DFT results

DFT (PBE) run on SiGe (11-20) surface [R-3m], hydrogen-terminated film, 3.9 Å thick (remark: doubtful: it includes the strain energy of another functional's geometry) finished: surface energy relative to the bulk and H2 molecules = 0.217 J/m²
DFT (PBE) run on germanium-I (111) surface, hydrogen-terminated film, 9.9 Å thick (remark: doubtful: it includes the strain energy of another functional's geometry) finished: surface energy relative to the bulk and H2 molecules = 0.203 J/m²